{"compound": "clean Cu(100) surface", "system": "surface Cu atom (bonded to 8 Cu, and to O of the adsorbate; 0.1 Å above the adsorbate-free surface's top heavy atom; one of 3 alike) beside reacted MoO2Cl2 (split into ClMoO2 (on Cu) and Cl (on Cu)), coverage 0.99 per nm²", "method": "r2SCAN ΔSCF on r2SCAN+rVV10 geometries", "remark": "its lab check passed, but had no case like this; other products may be lower", "binding energy of the Cu 2p3/2 photoemission line (zero at the Fermi level, calibrated using one measured line) [eV]": 932.57, "Cu 2p3/2 CLS relative to the substrate component [eV]": -0.24, "Cu 2p3/2 initial-state shift vs. the substrate line [eV]": -0.30, "final-state contribution to the Cu 2p3/2 core-level shift relative to the substrate peak [eV]": 0.06}
{"compound": "clean Ru(0001) surface", "system": "Cu atom (in C5H7CuO2; bonded to O, and to 3 Ru of the surface) of the adsorbed product of the step Cu(acac)2 → Cu(acac)* + acac*, coverage 0.99 per nm²", "method": "RPBE ΔSCF on r2SCAN+rVV10 geometries", "remark": "its lab check passed, but had no case like this; its calibration, in a metal, may not carry over; the product may have lower forms; less sure for a transition metal in a compound", "binding energy of the Cu 2p3/2 photoemission line (zero at the Fermi level, calibrated using one measured line) [eV]": 932.11}